Calculated properties

neutral complex [CrF(OH)2(H2O)3] in water, octahedral, quartet / B3LYP-D4/C-PCM with no outer waters / O-H bond length of the most positive H 0.972 Å / zero-point energy 267.5 kJ/mol / coordination number of Cr 6
[Al(NH2OH)(H2O)5]³⁺(aq), octahedral, singlet, ligand bound by 1 O on N, protonated at amine N; ligand, in any protonation state: hydroxylamine / B3LYP-D4/C-PCM with no outer waters / O-H bond length of the most positive H 0.973 Å / zero-point energy 452.4 kJ/mol / coordination number of Al 6
neutral complex [Cu(HPO4)(H2O)4] in water, square pyramidal, doublet, ligand bound by 1 phosphoryl O, protonated at phosphoryl O; ligand, in any protonation state: phosphate / B3LYP-D4/C-PCM with no outer waters / O-H bond length of the most positive H 0.972 Å / zero-point energy 334.5 kJ/mol / coordination number of Cu 5
aqueous [Ba(H3SiO4)(H2O)7]⁺, dodecahedral, singlet, ligand bound by 1 OH, protonated at O ×2 and coordinated O; ligand, in any protonation state: silicate / B3LYP-D4/C-PCM with no outer waters / O-H bond length of the most positive H 0.970 Å / zero-point energy 551.9 kJ/mol / coordination number of Ba 8
neutral complex [Ni(C2H6O7P2)(H2O)4] in water, octahedral, triplet, ligand bound by 2 phosphoryl O, protonated at alcohol O and phosphoryl O ×2; ligand, in any protonation state: 1-hydroxyethane-1,1-diphosphonate / B3LYP-D4/C-PCM with no outer waters / O-H bond length of the most positive H 0.973 Å / zero-point energy 545.1 kJ/mol / coordination number of Ni 6
aqueous [Cu(C3H2O4)(OH)(H2O)2]⁻, square pyramidal, doublet, ligand bound by 2 carboxyl O; ligand, in any protonation state: malonate / B3LYP-D4/C-PCM with no outer waters / O-H bond length of the most positive H 0.971 Å / zero-point energy 300.3 kJ/mol / coordination number of Cu 5
[Pb(H3SiO4)(H2O)3]⁺(aq), distorted seesaw, singlet, ligand bound by 1 O, protonated at O ×3; ligand, in any protonation state: silicate / B3LYP-D4/C-PCM with no outer waters / O-H bond length of the most positive H 0.969 Å / zero-point energy 313.8 kJ/mol / coordination number of Pb 4
[In(C3H11N2)(OH)(H2O)4]³⁺(aq), octahedral, singlet, ligand bound by 1 amine N, protonated at amine N; ligand, in any protonation state: 1,3-diaminopropane / B3LYP-D4/C-PCM with no outer waters / O-H bond length of the most positive H 0.973 Å / zero-point energy 706.6 kJ/mol / coordination number of In 6